Relaxed structures from a DFT study of a regular Si-O bond near the interface of SiO2 on Si0.75Ge0.25(001) strained to Si

They can include metastable forms and reference structures, such as a clean host or a free molecule. Learned potentials proposed many of the starting structures, and made any amorphous part.

A reaction's end (Ge20H8O70Si113), relaxed in r2SCAN:
211
Lattice="10.8886 0 0 0 10.8886 0 0.5327 0.1803 30.2467" pbc="T T T"
O 8.338 2.707 0.245
O 2.829 8.192 0.153
Si 4.423 4.114 0.629
Si 1.673 7.096 0.598
Si 3.949 9.315 0.632
Si 1.302 1.272 0.707
Si 9.16 9.105 0.744
Si 7.261 1.564 0.762
Si 9.457 3.773 0.833
Si 7.47 7.376 0.757
Si 2.829 5.409 1.844
Si 5.596 8.198 1.941
Si 2.84 0.034 1.976
Si 8.338 5.521 1.965
Si 0.11 8.199 1.966
Si 5.695 2.768 2.053
Si 8.301 10.847 2.095
Si 0.056 2.594 2.174
Si 4.228 1.401 3.327
Si 1.514 4.061 3.313
Si 4.218 6.77 3.259
Si 1.482 9.548 3.348
Si 7.013 4.148 3.397
Si 9.713 6.803 3.377
Si 6.864 9.546 3.409
Si 9.622 1.272 3.523
Si 2.886 2.755 4.713
Ge 5.545 5.441 4.746
Si 2.882 8.164 4.656
Si 8.308 8.183 4.713
Si 8.321 2.752 4.782
Ge 0.153 5.403 4.758
Ge 0.132 10.814 4.846
Ge 5.519 10.906 4.791
Ge 1.547 6.826 6.133
Ge 6.954 6.836 6.149
Si 4.164 9.495 6.142
Ge 1.528 1.391 6.154
Ge 6.939 1.406 6.18
Si 4.201 4.073 6.161
Si 9.673 4.055 6.181
Si 9.617 9.471 6.199
Si 2.878 5.439 7.548
Si 8.313 5.424 7.524
Si 11.014 8.144 7.537
Si 5.552 8.189 7.532
Si 2.851 10.865 7.534
Si 0.134 2.72 7.563
Si 5.555 2.751 7.557
Si 8.298 10.883 7.553
Si 4.189 1.37 8.877
Si 9.643 1.367 8.925
Si 1.521 4.061 8.903
Si 6.957 4.08 8.906
Si 4.211 6.827 8.916
Si 9.663 6.779 8.89
Si 1.482 9.51 8.895
Si 6.921 9.53 8.903
Si 8.31 8.159 10.222
Si 2.882 2.722 10.28
Si 8.306 2.745 10.303
Ge 5.58 5.436 10.297
Ge 11.012 5.39 10.288
Si 2.852 8.194 10.284
Ge 5.522 10.9 10.282
Ge 10.998 10.856 10.306
Ge 1.529 1.361 11.703
Ge 6.892 1.413 11.705
Si 4.219 4.059 11.689
Si 9.665 4.051 11.73
Ge 1.514 6.79 11.689
Ge 6.991 6.834 11.696
Si 9.604 9.466 11.66
Si 4.156 9.561 11.701
Si 10.943 8.104 13.036
Si 5.565 8.232 12.996
Si 8.218 10.815 12.989
Si 11.039 2.698 13.092
Si 2.913 5.417 13.067
Si 8.352 5.446 13.105
Si 5.534 2.778 13.159
Si 2.837 10.884 13.167
Si 9.593 1.249 14.286
Si 1.555 4.066 14.434
Si 4.298 6.853 14.351
Si 1.429 9.388 14.388
Si 6.87 9.535 14.436
Si 6.989 4.135 14.48
Si 9.655 6.81 14.536
Si 4.165 1.424 14.555
Si 8.368 2.666 15.694
Si 2.854 8.059 15.721
Si 10.861 10.708 15.669
Ge 5.792 5.722 15.826
Si 8.262 8.247 15.826
Ge 11.116 5.431 15.859
Ge 5.553 10.932 15.896
Si 3.03 2.978 15.958
O 1.046 0.894 16.297
Si 10.065 3.631 16.98
H 0.526 8.804 17.036
Si 7.226 1.236 17.135
Si 4.229 4.609 17.077
Si 3.951 9.596 17.071
Si 9.286 9.79 17.236
Si 1.779 6.581 17.275
Si 0.795 2.019 17.437
O 2.308 2.623 17.451
Ge 6.913 7.187 17.488
O 0.687 8.06 17.646
O 8.285 0.112 17.669
O 3.069 5.605 17.65
H 2.976 10.498 17.751
H 9.631 3.987 18.345
O 5.014 4.039 18.384
O 6.755 2.068 18.452
Si 5.334 8.586 18.605
O 9.647 9.046 18.653
O 11.193 1.215 18.758
O 1.165 6.476 18.936
Si 6.317 3.467 19.128
Si 10.641 7.741 19.078
O 7.555 4.519 19.162
O 9.572 6.49 19.15
Si 8.007 6.083 19.368
O 5.946 9.876 19.442
H 1.404 5.809 19.596
O 4.755 7.566 19.77
Si 10.938 1.305 20.346
O 11.195 8.261 20.523
O 5.852 3.169 20.632
O 9.358 1.245 20.739
O 0.685 2.708 20.816
Si 5.68 10.439 20.941
O 4.685 0.82 21.006
O 7.764 6.372 20.967
O 0.754 10.887 21.007
O 3.266 2.974 21.265
Si 4.6 7.712 21.38
Si 4.737 2.368 21.474
O 1.673 5.052 21.504
Si 10.998 9.496 21.549
O 7.082 10.923 21.55
Si 1.79 3.419 21.744
Si 8.637 0.269 21.828
O 3.071 7.34 21.756
O 4.991 9.233 21.788
O 9.411 9.736 21.802
O 5.535 6.687 22.199
Si 7.039 6.135 22.401
Si 2.357 6.121 22.533
O 7.018 4.574 22.86
O 5.229 2.544 23.008
O 0.819 9.165 22.956
O 8.771 0.939 23.287
O 1.426 2.987 23.251
O 3.463 5.255 23.333
O 1.311 6.689 23.616
O 7.721 6.989 23.598
Si 6.235 3.522 23.825
H 1.922 3.328 24.004
Si 0.673 8.083 24.14
O 10.026 7.799 24.47
Si 8.108 1.21 24.726
O 7.241 2.579 24.663
O 5.361 4.392 24.879
Si 3.93 5.13 24.87
Si 8.601 7.246 24.931
O 7.186 10.818 25.149
O 2.767 4.207 25.532
O 4.043 6.589 25.539
O 1.398 8.626 25.46
O 8.764 5.84 25.736
O 9.331 1.438 25.759
O 7.964 8.381 25.905
O 5.443 8.838 25.943
Si 6.887 9.569 26.149
H 2.832 10.617 26.076
O 0.768 2.7 26.372
Si 4.541 7.673 26.641
Si 2.146 9.448 26.636
Si 2.043 3.577 26.836
Si 10.168 2.249 26.87
O 9.37 3.627 27.206
Si 8.983 5.207 27.213
O 3.245 8.414 27.272
O 3.12 2.629 27.574
O 5.293 4.161 27.64
O 1.069 9.957 27.736
O 6.93 10.19 27.651
O 1.631 4.799 27.799
O 5.392 6.841 27.751
O 10.187 6.045 27.934
O 5.375 1.453 27.964
O 7.604 5.38 28.03
O 10.369 1.213 28.108
Si 4.575 2.828 28.245
Si 6.024 5.456 28.317
Si 6.159 0.243 28.72
Si 0.589 5.541 28.785
Si 11.037 10.778 28.785
O 9.929 9.768 29.414
O 1.394 6.742 29.508
O 5.108 10.207 29.538
H 7.718 7.323 29.568
O 7.227 0.948 29.698
O 4.436 3.125 29.833
O 10.932 4.459 29.845
O 5.777 5.371 29.924
H 2.365 2.423 29.993
O 1.015 0.338 30.07

A reaction's end (Ge20H8O70Si113), relaxed in r2SCAN:
211
Lattice="10.8886 0 0 0 10.8886 0 0.5327 0.1803 30.2467" pbc="T T T"
O 2.815 8.211 0.144
O 8.33 2.721 0.247
Si 4.417 4.119 0.649
Si 1.657 7.116 0.591
Si 3.938 9.332 0.62
Si 1.288 1.303 0.715
Si 9.152 9.115 0.745
Si 7.257 1.576 0.768
Si 9.442 3.793 0.833
Si 7.459 7.392 0.754
Si 2.815 5.425 1.837
Si 5.584 8.217 1.932
Si 2.833 0.055 1.964
Si 8.324 5.539 1.963
Si 0.102 8.217 1.967
Si 5.694 2.779 2.064
Si 8.3 10.861 2.094
Si 0.048 2.627 2.177
Si 4.207 6.789 3.248
Si 4.219 1.415 3.324
Si 1.504 4.088 3.314
Si 1.476 9.57 3.338
Si 7.008 4.167 3.398
Si 9.704 6.819 3.371
Si 6.854 9.564 3.4
Si 9.618 1.292 3.516
Si 2.875 8.185 4.644
Si 2.878 2.775 4.703
Ge 5.536 5.463 4.736
Si 8.299 8.2 4.702
Ge 5.512 0.034 4.783
Si 8.317 2.77 4.776
Ge 0.143 5.425 4.755
Ge 0.13 10.836 4.836
Ge 1.523 1.412 6.145
Si 4.192 4.093 6.146
Ge 1.539 6.85 6.119
Ge 6.946 6.855 6.138
Si 4.156 9.512 6.132
Ge 6.932 1.424 6.167
Si 9.666 4.073 6.173
Si 9.611 9.491 6.181
Si 5.548 2.771 7.538
Si 8.304 5.443 7.511
Si 2.87 5.462 7.529
Si 5.544 8.208 7.519
Si 11.005 8.167 7.52
Si 2.847 10.887 7.522
Si 8.294 10.9 7.535
Si 11.017 2.741 7.551
Si 4.188 1.394 8.86
Si 9.639 1.384 8.905
Si 1.514 4.089 8.884
Si 6.948 4.097 8.888
Si 4.203 6.845 8.899
Si 9.653 6.804 8.87
Si 1.476 9.529 8.876
Si 6.916 9.55 8.883
Si 8.295 8.175 10.204
Si 2.88 2.752 10.254
Si 8.299 2.76 10.278
Ge 11.005 5.422 10.265
Ge 5.569 5.452 10.278
Si 2.847 8.215 10.262
Ge 5.527 10.925 10.261
Ge 10.992 10.872 10.284
Si 9.592 9.484 11.632
Ge 1.53 1.386 11.662
Ge 6.896 1.428 11.693
Si 4.211 4.081 11.677
Si 9.653 4.077 11.689
Ge 1.509 6.818 11.671
Ge 6.974 6.846 11.679
Si 4.161 9.582 11.668
Si 11.031 2.726 13.031
Si 10.934 8.134 13.009
Si 5.554 8.251 12.979
Si 8.227 10.831 12.978
Si 5.532 2.796 13.139
Si 2.905 5.445 13.053
Si 8.332 5.448 13.076
Si 2.852 10.92 13.117
Si 9.614 1.288 14.243
Si 1.411 9.47 14.323
Si 1.537 4.072 14.385
Si 4.267 6.9 14.351
Si 6.871 9.541 14.418
Si 4.183 1.429 14.536
Si 6.976 4.143 14.472
Si 9.638 6.816 14.485
Si 10.895 10.78 15.626
Si 8.369 2.657 15.662
Si 2.802 8.173 15.674
Ge 11.064 5.414 15.8
Ge 5.782 5.756 15.812
Si 8.257 8.23 15.795
Si 3.018 2.987 15.899
Ge 5.567 10.929 15.895
O 1.024 0.906 16.402
Si 10.042 3.627 16.966
Si 4.209 4.621 17.025
Si 7.286 1.186 17.127
Si 1.792 6.591 17.078
Si 3.945 9.62 17.084
Si 9.391 9.766 17.095
O 2.345 2.644 17.405
Si 0.813 2.083 17.511
Ge 6.923 7.191 17.49
O 3.036 5.64 17.606
O 8.351 10.928 17.642
H 3.01 10.543 17.785
O 4.977 3.999 18.324
H 9.471 3.994 18.265
O 6.78 2.04 18.425
O 1.09 7.274 18.383
O 9.945 8.979 18.433
Si 5.309 8.555 18.606
O 0.375 1.333 18.877
Si 6.272 3.422 19.094
O 1.036 4.336 19.055
H 1.974 4.556 19.052
Si 10.61 7.673 19.137
O 7.488 4.499 19.178
O 9.582 6.403 19.155
Si 7.992 6.043 19.369
O 5.913 9.824 19.481
O 4.703 7.51 19.734
H 0.684 4.716 19.866
Si 10.899 1.195 20.432
O 5.773 3.109 20.584
O 9.292 1.079 20.707
O 11.023 8.069 20.651
O 7.765 6.366 20.964
Si 5.607 10.361 20.984
O 0.677 10.693 20.953
O 4.647 0.764 21.051
O 0.576 2.471 21.22
O 3.206 2.91 21.276
Si 4.516 7.62 21.345
Si 4.691 2.324 21.48
Si 10.918 9.364 21.613
O 7.011 10.797 21.633
O 3.004 7.155 21.698
O 1.531 4.858 21.805
O 4.849 9.154 21.773
Si 8.575 0.169 21.854
O 9.34 9.63 21.889
Si 1.775 3.232 21.97
O 5.509 6.645 22.156
Si 7.016 6.12 22.387
Si 2.333 6.01 22.624
O 7.007 4.554 22.832
O 5.217 2.541 22.999
O 0.796 9.093 23.001
O 8.762 0.909 23.271
O 3.517 5.212 23.38
O 1.687 2.72 23.49
O 7.672 6.974 23.601
Si 6.239 3.505 23.813
O 1.393 6.667 23.751
H 2.159 3.184 24.19
Si 0.664 8.034 24.209
O 10.015 7.693 24.468
O 7.256 2.563 24.637
Si 8.124 1.2 24.718
O 5.406 4.366 24.907
Si 3.981 5.113 24.917
Si 8.566 7.211 24.93
O 7.204 10.815 25.162
O 1.315 8.632 25.541
O 2.816 4.206 25.598
O 4.095 6.581 25.564
O 9.36 1.445 25.732
O 8.689 5.807 25.744
O 7.97 8.375 25.898
O 5.451 8.85 25.967
H 2.827 10.595 26.065
Si 6.901 9.569 26.161
O 0.773 2.725 26.413
Si 4.559 7.678 26.663
Si 2.141 9.447 26.667
Si 10.168 2.25 26.87
Si 2.055 3.584 26.883
O 9.346 3.612 27.209
Si 8.962 5.191 27.218
O 3.247 8.404 27.277
O 3.117 2.619 27.62
O 5.276 4.179 27.665
O 6.95 10.195 27.661
O 1.653 4.816 27.836
O 5.412 6.859 27.782
O 1.114 9.986 27.797
O 10.187 6.036 27.895
O 5.394 1.468 27.962
O 10.352 1.205 28.1
O 7.606 5.366 28.074
Si 4.582 2.831 28.266
Si 6.024 5.464 28.345
Si 6.166 0.25 28.72
Si 0.577 5.56 28.782
Si 11.03 10.792 28.806
O 9.924 9.767 29.413
O 1.359 6.775 29.507
O 5.101 10.216 29.523
H 7.713 7.34 29.564
O 7.224 0.951 29.711
O 10.907 4.484 29.841
O 4.451 3.115 29.856
H 2.348 2.438 29.984
O 5.77 5.381 29.95
O 0.96 0.376 30.112

A reaction's end (Ge20H8O70Si113), relaxed in r2SCAN:
211
Lattice="10.8886 0 0 0 10.8886 0 0.5327 0.1803 30.2467" pbc="T T T"
O 2.823 8.204 0.15
O 8.333 2.716 0.248
Si 4.406 4.123 0.631
Si 1.666 7.11 0.598
Si 3.942 9.327 0.631
Si 1.285 1.287 0.701
Si 7.255 1.57 0.758
Si 9.444 3.786 0.844
Si 7.462 7.383 0.764
Si 9.151 9.105 0.753
Si 2.824 5.425 1.845
Si 5.592 8.214 1.941
Si 2.833 0.05 1.966
Si 5.689 2.777 2.046
Si 8.33 5.532 1.975
Si 0.108 8.211 1.969
Si 8.302 10.858 2.091
Si 0.06 2.618 2.175
Si 4.227 1.411 3.321
Si 1.517 4.08 3.316
Si 4.219 6.784 3.256
Si 1.484 9.563 3.343
Si 7.009 4.155 3.396
Si 9.716 6.813 3.378
Si 6.867 9.56 3.406
Si 9.628 1.285 3.515
Si 2.891 8.184 4.65
Si 2.894 2.771 4.707
Ge 5.55 5.458 4.741
Si 8.316 8.198 4.709
Ge 5.528 0.035 4.785
Si 8.33 2.765 4.776
Ge 0.162 5.423 4.76
Ge 0.142 10.832 4.839
Ge 1.541 1.406 6.148
Ge 1.562 6.847 6.128
Ge 6.966 6.848 6.142
Si 4.178 9.51 6.135
Ge 6.954 1.419 6.174
Si 4.212 4.089 6.154
Si 9.685 4.069 6.174
Si 9.633 9.486 6.189
Si 5.575 2.77 7.546
Si 8.331 5.442 7.516
Si 2.897 5.461 7.539
Si 0.145 8.169 7.53
Si 5.57 8.207 7.524
Si 2.872 10.885 7.525
Si 8.322 10.898 7.545
Si 0.153 2.74 7.554
Si 4.214 1.391 8.866
Si 9.669 1.383 8.915
Si 1.543 4.083 8.891
Si 6.981 4.094 8.895
Si 4.236 6.844 8.909
Si 9.684 6.802 8.875
Si 1.509 9.532 8.887
Si 6.948 9.544 8.891
Si 8.337 8.178 10.216
Si 2.916 2.755 10.264
Si 8.33 2.756 10.292
Ge 11.032 5.416 10.27
Ge 5.615 5.456 10.286
Si 2.881 8.215 10.273
Ge 5.558 10.923 10.262
Ge 11.039 10.889 10.298
Si 9.639 9.497 11.635
Ge 1.575 1.403 11.695
Ge 6.922 1.425 11.703
Si 4.261 4.08 11.68
Si 9.689 4.07 11.704
Ge 1.54 6.808 11.669
Ge 7.031 6.838 11.695
Si 4.203 9.582 11.676
Si 2.947 5.44 13.044
Si 10.97 8.131 13.004
Si 5.608 8.249 12.976
Si 8.269 10.84 12.983
Si 11.076 2.751 13.07
Si 8.385 5.434 13.107
Si 2.914 10.931 13.135
Si 5.572 2.798 13.161
Si 9.642 1.306 14.264
Si 4.311 6.892 14.325
Si 1.479 9.452 14.298
Si 1.591 4.113 14.425
Si 6.927 9.536 14.414
Si 7.022 4.128 14.513
Si 9.709 6.803 14.5
Si 4.239 1.44 14.581
Si 2.896 8.19 15.648
Si 10.941 10.75 15.572
Si 8.43 2.667 15.75
Ge 5.77 5.729 15.811
Si 8.284 8.187 15.787
Si 3.034 2.991 15.948
Ge 0.373 5.576 15.862
Ge 5.672 10.935 15.901
O 1.059 0.92 16.314
Si 10.15 3.735 16.925
Si 4.227 4.601 17.08
Si 4.021 9.66 17.061
Si 9.485 9.683 17.054
Si 7.399 1.117 17.19
Si 0.803 2.058 17.436
Si 2.034 6.81 17.375
O 2.325 2.644 17.455
Ge 6.89 7.176 17.474
O 3.131 5.639 17.745
H 3.115 10.656 17.688
O 8.465 10.834 17.683
O 5.049 3.87 18.283
H 9.73 4.126 18.303
O 10.156 8.774 18.282
O 2.257 8.107 18.445
O 6.864 1.922 18.517
H 11.174 5.531 18.645
Si 5.346 8.598 18.619
O 11.144 1.276 18.75
O 0.738 6.389 18.731
Si 6.319 3.328 19.105
O 7.522 4.42 19.154
Si 10.506 7.556 19.269
Si 7.781 6.007 19.411
O 9.337 6.473 19.427
H 2.384 7.859 19.371
O 5.973 9.864 19.489
O 4.793 7.567 19.806
Si 10.863 1.287 20.333
O 5.798 3.111 20.607
O 9.278 1.221 20.72
O 11.067 8.159 20.652
O 0.607 2.656 20.885
O 0.653 10.822 20.94
O 4.586 0.811 20.965
O 7.423 6.306 20.971
Si 5.604 10.449 20.956
O 3.198 3.005 21.22
Si 4.649 2.356 21.445
Si 4.527 7.725 21.404
O 1.532 5.007 21.612
Si 10.896 9.486 21.586
O 6.98 10.956 21.619
O 2.976 7.294 21.652
Si 8.552 0.279 21.835
Si 1.727 3.385 21.783
O 4.863 9.264 21.791
O 9.301 9.725 21.781
O 5.394 6.774 22.373
Si 2.279 6.113 22.528
Si 6.868 6.125 22.473
O 6.853 4.564 22.904
O 5.12 2.507 22.989
O 0.726 9.227 22.997
O 8.748 0.943 23.289
O 1.463 2.863 23.284
O 3.406 5.279 23.335
O 1.295 6.756 23.625
O 7.681 6.952 23.603
Si 6.105 3.469 23.843
H 1.898 3.275 24.038
Si 0.618 8.118 24.168
O 9.973 7.795 24.471
O 7.144 2.534 24.65
Si 8.061 1.201 24.725
O 5.229 4.31 24.914
Si 3.844 5.129 24.877
Si 8.556 7.224 24.938
O 7.168 10.785 25.134
O 2.647 4.239 25.521
O 1.329 8.662 25.491
O 4.009 6.577 25.558
O 8.74 5.821 25.739
O 9.27 1.463 25.764
O 7.914 8.351 25.916
O 5.401 8.838 25.947
H 2.818 10.62 26.081
Si 6.852 9.555 26.151
O 0.723 2.691 26.412
Si 4.504 7.671 26.65
Si 2.118 9.466 26.653
Si 1.998 3.581 26.848
Si 10.114 2.249 26.89
O 9.328 3.63 27.235
Si 8.962 5.214 27.227
O 3.205 8.412 27.275
O 3.117 2.649 27.542
O 5.293 4.175 27.648
O 6.906 10.199 27.642
O 1.617 4.797 27.829
O 5.364 6.854 27.763
O 1.065 9.993 27.764
O 10.177 6.053 27.926
O 5.361 1.469 27.967
O 7.589 5.415 28.045
O 10.303 1.201 28.117
Si 4.561 2.846 28.24
Si 6.007 5.474 28.329
Si 6.146 0.256 28.717
Si 0.572 5.557 28.795
Si 11.001 10.786 28.803
O 9.909 9.75 29.415
O 1.378 6.761 29.51
O 5.098 10.218 29.534
H 7.718 7.332 29.574
O 7.223 0.956 29.691
O 4.405 3.146 29.827
O 10.908 4.483 29.855
O 5.763 5.386 29.934
H 2.339 2.408 29.954
O 0.95 0.36 30.1

A reaction's end (Ge20H8O70Si113), relaxed in HSE06:
211
Lattice="10.8886 0 0 0 10.8886 0 0.5327 0.1803 30.2467" pbc="T T T"
O 2.824 8.202 0.172
O 8.327 2.722 0.275
Si 1.667 7.108 0.611
Si 3.944 9.324 0.644
Si 1.294 1.29 0.724
Si 4.424 4.126 0.656
Si 7.257 1.574 0.783
Si 7.47 7.39 0.782
Si 9.162 9.116 0.763
Si 9.443 3.79 0.856
Si 2.828 5.427 1.855
Si 2.829 0.041 1.981
Si 8.327 5.535 1.987
Si 0.107 8.21 1.98
Si 5.591 8.213 1.951
Si 5.691 2.775 2.072
Si 8.303 10.859 2.106
Si 0.055 2.617 2.184
Si 4.216 1.411 3.329
Si 1.511 4.081 3.318
Si 4.212 6.788 3.264
Si 7.006 4.161 3.408
Si 9.707 6.817 3.384
Si 1.478 9.56 3.353
Si 6.86 9.56 3.41
Si 9.62 1.29 3.525
Si 2.881 2.771 4.709
Ge 5.537 5.458 4.746
Si 2.879 8.182 4.655
Si 8.302 8.199 4.708
Ge 5.512 0.032 4.787
Si 8.319 2.767 4.781
Ge 0.149 5.419 4.759
Ge 0.13 10.831 4.844
Ge 1.524 1.41 6.15
Ge 1.542 6.845 6.125
Ge 6.949 6.853 6.143
Si 4.158 9.511 6.137
Ge 6.934 1.422 6.171
Si 4.192 4.089 6.153
Si 9.668 4.07 6.176
Si 9.611 9.488 6.187
Si 5.549 2.769 7.539
Si 8.307 5.439 7.512
Si 2.872 5.458 7.533
Si 5.545 8.207 7.522
Si 11.005 8.164 7.52
Si 2.849 10.883 7.524
Si 8.294 10.898 7.537
Si 11.017 2.74 7.553
Si 4.188 1.393 8.857
Si 9.637 1.383 8.903
Si 1.514 4.086 8.883
Si 6.949 4.095 8.885
Si 4.202 6.844 8.897
Si 9.653 6.802 8.867
Si 1.477 9.525 8.872
Si 6.917 9.548 8.882
Si 2.881 2.751 10.247
Si 8.296 8.173 10.197
Si 8.297 2.758 10.273
Ge 11.005 5.423 10.261
Ge 5.57 5.45 10.271
Si 2.845 8.213 10.258
Ge 5.527 10.925 10.257
Ge 10.992 10.87 10.276
Si 9.592 9.482 11.623
Ge 1.53 1.384 11.653
Ge 6.895 1.428 11.691
Si 4.211 4.08 11.668
Si 9.65 4.077 11.68
Ge 1.508 6.818 11.669
Ge 6.973 6.847 11.671
Si 4.157 9.582 11.659
Si 11.028 2.726 13.014
Si 2.906 5.442 13.043
Si 10.931 8.139 13.004
Si 5.549 8.251 12.965
Si 8.227 10.826 12.968
Si 5.527 2.797 13.131
Si 8.329 5.447 13.064
Si 2.851 10.918 13.108
Si 9.616 1.289 14.225
Si 4.264 6.9 14.335
Si 1.411 9.475 14.316
Si 1.534 4.068 14.365
Si 6.864 9.538 14.401
Si 4.177 1.428 14.522
Si 6.972 4.143 14.459
Si 9.628 6.819 14.468
Si 8.371 2.659 15.637
Si 10.886 10.784 15.611
Si 2.806 8.174 15.66
Ge 11.062 5.415 15.769
Ge 5.778 5.759 15.797
Si 8.238 8.222 15.779
Si 3.005 2.982 15.884
Ge 5.564 10.927 15.876
O 0.997 0.896 16.418
Si 10.039 3.635 16.941
Si 4.198 4.618 17.003
Si 7.285 1.191 17.101
Si 1.787 6.591 17.052
Si 3.948 9.619 17.072
Si 9.375 9.763 17.063
O 2.332 2.639 17.383
Si 0.799 2.089 17.508
Ge 6.912 7.186 17.485
O 3.021 5.631 17.583
O 8.344 10.929 17.609
H 3.009 10.542 17.762
H 9.447 4.02 18.223
O 4.978 4 18.294
O 1.073 7.27 18.35
O 6.778 2.05 18.392
O 9.936 8.973 18.391
Si 5.302 8.556 18.604
O 0.358 1.365 18.883
O 1.021 4.325 19.043
H 1.948 4.568 18.976
Si 6.265 3.422 19.071
O 9.57 6.415 19.147
Si 10.601 7.679 19.108
O 7.48 4.498 19.168
Si 7.988 6.038 19.367
O 5.904 9.823 19.475
O 4.701 7.517 19.736
H 0.709 4.699 19.87
Si 10.895 1.214 20.437
O 5.756 3.103 20.555
O 11.025 8.093 20.611
O 9.291 1.1 20.726
O 0.673 10.709 20.941
O 4.646 0.762 21.043
O 7.768 6.348 20.962
Si 5.606 10.361 20.977
O 0.578 2.482 21.23
O 3.204 2.901 21.287
Si 4.524 7.626 21.347
Si 4.69 2.32 21.467
Si 10.915 9.376 21.585
O 7.013 10.797 21.616
O 3.018 7.153 21.702
O 1.542 4.86 21.811
O 4.852 9.159 21.771
Si 8.572 0.17 21.852
O 9.339 9.636 21.861
Si 1.778 3.235 21.979
O 5.528 6.665 22.158
Si 7.026 6.12 22.39
Si 2.337 6.017 22.628
O 6.995 4.56 22.841
O 5.229 2.535 22.978
O 0.786 9.096 22.972
O 8.75 0.881 23.282
O 3.514 5.225 23.395
O 1.686 2.727 23.498
O 7.7 6.964 23.599
O 1.388 6.683 23.739
Si 6.233 3.498 23.807
H 2.136 3.202 24.202
Si 0.667 8.054 24.193
O 10.025 7.719 24.483
O 7.253 2.557 24.624
Si 8.119 1.198 24.723
O 5.386 4.334 24.906
Si 3.977 5.107 24.926
Si 8.579 7.221 24.934
O 7.198 10.824 25.188
O 1.337 8.67 25.506
O 2.801 4.217 25.607
O 4.115 6.568 25.575
O 9.357 1.46 25.726
O 8.715 5.826 25.757
O 7.965 8.383 25.891
O 5.452 8.844 25.987
H 2.845 10.611 26.097
Si 6.897 9.57 26.175
O 0.776 2.72 26.427
Si 4.559 7.67 26.674
Si 2.145 9.453 26.663
Si 10.167 2.25 26.87
Si 2.054 3.584 26.894
O 9.354 3.617 27.21
Si 8.973 5.196 27.226
O 3.237 8.393 27.266
O 3.127 2.629 27.623
O 5.298 4.17 27.677
O 6.939 10.193 27.677
O 5.403 6.851 27.798
O 1.102 9.973 27.787
O 1.645 4.802 27.856
O 10.193 6.031 27.92
O 5.387 1.465 27.995
O 10.344 1.19 28.088
O 7.611 5.377 28.069
Si 4.586 2.836 28.28
Si 6.032 5.462 28.354
Si 6.165 0.248 28.742
Si 0.579 5.552 28.805
Si 11.031 10.786 28.802
O 9.936 9.766 29.433
O 1.373 6.755 29.532
H 7.728 7.33 29.595
O 5.111 10.215 29.556
O 7.226 0.951 29.726
O 4.44 3.137 29.863
O 10.904 4.487 29.869
H 2.385 2.427 30.015
O 5.785 5.377 29.957
O 0.972 0.385 30.091
